First-principles data

crystal & symmetry & case & experiment & method & compression modulus [GPa] \\
\hline
CdSTe$_5$Zn$_5$ & P3m1 & - & - & Stillinger-Weber (force field) & 57 \\
NbW & Cmmm & fixed WMo cell & - & MACE-MPA-0 (machine-learned potential) & 458 \\
Al & Fm-3m & - & bulk modulus = 75 GPa (adiabatic) & r2SCAN & 95 \\
Pb$_3$SeTe$_2$ & P-3m1 & - & - & LDA & 53 \\
Co4Al3Fe & P4/mmm & - & - & MACE-MPA-0 (machine-learned potential) & 181 \\
gold & - & - & bulk modulus = 166 GPa (approximate) & WC & 162 \\
S$_2$TeZn$_3$ & P3m1 & - & - & SevenNet-0 (machine-learned potential) & 61 \\
Hf$_2$MoO$_8$Zr & P2 & - & - & PET-OMat-S (machine-learned potential) & 166 \\
InN$_3$Sc$_2$ & Immm & fixed YSc$_2$N$_3$ cell & - & PBE & 149 \\
CdHgS$_3$Zn & P3m1 & - & - & Stillinger-Weber (force field) & 78 \\
ordered Ga$_{0.5}$In$_{0.5}$BN$_2$ & P2/m & - & - & MACE-MPA-0 (machine-learned potential) & 131 \\
CdSe & Fm-3m & - & bulk modulus = 74 GPa (6-coordinate, high-pressure phase) & LDA & 80 \\
zinc telluride & - & - & bulk modulus = 51 GPa (cubic ZnS type, mean cation polyhedral modulus, equals crystal's by symmetry) & r2SCAN & 50 \\
In$_2$LiRh & Fm-3m & - & - & PET-OMAD-S (machine-learned potential) & 98 \\
La$_2$LiRh$_2$ & P4/mbm & - & - & RPBE & 61 \\
AsPPbZn & P3m1 & - & - & PBEsol & 56 \\